Computed values

Within r2SCAN+rVV10, the reaction B-O + HCl → B-Cl + H-O of one molecule with one B-O bond in borosilicate glass with an atomic ratio B:Si = 4:15 (modeled as Si<sub>30</sub>B<sub>8</sub>O<sub>72</sub>) (bare site, d(B–O) = 1.37 Å at one site picked for a low product energy, attacked B coordination 3 O, leaving O coordination 2 B, ∠ to bond 130°) (remark: the glass is a bond-switching model) is found to have a q<sub>Bader</sub>(attacked B) of 2.44 e and a Bader charge on the leaving O atom of -1.63 e.
The reaction B-N + H2S → B-SH + H-N of one molecule with one B-N bond in amorphous sp²-bonded BN (at one 1.41 Å bond picked for a low transition state, with the attacked B bonded to 3 N, and the leaving N to 3 B at angles of 112° and 123° to the bond, before the molecule comes) was studied in r2SCAN+rVV10 (remark: the glass is a bond-switching model), where its q<sub>Bader</sub>(attacked B) equals 2.26 e and its Bader charge on the leaving N atom equals -2.28 e.